Calculated properties

cobalt diphosphide in #14
functional: DFT (r2SCAN)
calculated density: 5.18 g/cm³
ΔE vs. competing phases: -10 meV atom⁻¹
energy of cohesion: 4.35 eV/atom
experiment: density 5.08 g/cm³ (monoclinic, 300 K)

LaAuO2(SeO4) in #12
functional: r2SCAN+rVV10
calculated density: 5.83 g/cm³
energy of cohesion: 4.57 eV/atom

Na2PdO3 in C2/m
functional: r2SCAN+rVV10
calculated density: 5.10 g/cm³
ΔE vs. competing phases: -189 meV atom⁻¹
energy of cohesion: 3.83 eV/atom
experiment: Na2PdO3 (hexagonal, α-NaFeO2 type, R-3m): density 4.92 g/cm³ (X-ray density, X-ray diffraction)

HgCoGeS4 in I-42m
functional: DFT (r2SCAN)
calculated density: 4.89 g/cm³
energy of cohesion: 3.34 eV/atom